Computed values

With r²SCAN+rVV10, we obtain for the reaction O-H* + Ta(NtBu)(NMe2)3 → O-Ta(NHtBu)(NMe2)3* (Ta(NtBu)(NMe2)3 = (tert-butylimido)tris(dimethylamido)tantalum) at a full inhibitor layer of (dimethylamino)trimethylsilane (bound by SiMe3(NMe2) + H* → SiC3H9* + C2H7N; 2.8 per nm²) on amorphous SiO2 with 4.1 OH per nm² (1.45 nm² cell) (remark: one patch of a glass that a learned potential made; the slab has a lower form) a q<sub>Bader</sub> of the reacting O atom at the transition state of -1.59 e, a q<sub>Bader</sub> of the reacting H atom at the transition state of 0.46 e, a q<sub>Bader</sub> of the reacting Ta atom at the transition state of 2.59 e and a q<sub>Bader</sub> of the reacting N atom at the transition state of -1.29 e.
With r²SCAN+rVV10, we obtain for the reaction C2H5S2* → C2H4S + S* + H* at a full inhibitor layer of 1,2-ethanedithiol (bound by ethanedithiol + OH* → C2H5S2* + H2O; 3.3 per nm²) on amorphous HfO<sub>2</sub> surface with an OH density of 6.7 nm⁻² (1.19 nm² periodic slab model) (remark: one patch of a glass that a learned potential made) a q<sub>Bader</sub> of the reacting O atom at the transition state of -1.34 e, a q<sub>Bader</sub> of the reacting S atom at the transition state of -0.94 e and a q<sub>Bader</sub> of the reacting H atom at the transition state of 0.53 e.